DFT results

Within LDA, Ge5Si4Sn (space group I-4, No. 82) (+1.6% strain along [001], no Poisson relaxation) is found to have an electron effective mass of 0.26 m_e. Ba3SrTe4 (space group Pm-3m, No. 221) (-1% uniaxial deformation along [110]) was studied in LDA, where its electron effective mass equals 0.29 m_e.